According to r2SCAN meta-GGA, an O atom (bonded to 3 In and 1 Zn; 3.56 Å from the defect) (the lower in shift of 2 such) at interstitial H (charge -1; as H on metal; nearest metals In at 1.7 Å, Ga at 1.9 Å, Ga at 2.9 Å, In at 3.4 Å and In at 3.5 Å) in amorphous InGaZnO4 (a-InGaZnO4) (remark: not checked against measurements; a learned potential made the glass; usually not the lowest form at this charge; without the cell's charged background, about 0.2 eV higher per unit of positive charge; with the core hole its sign may differ) has an initial-state ΔBE(O 1s) vs. the O mean in the defect-free film of -0.35 eV and an initial-state O 1s core-level binding energy shift relative to the same atom in the defect-free structure of 0.15 eV.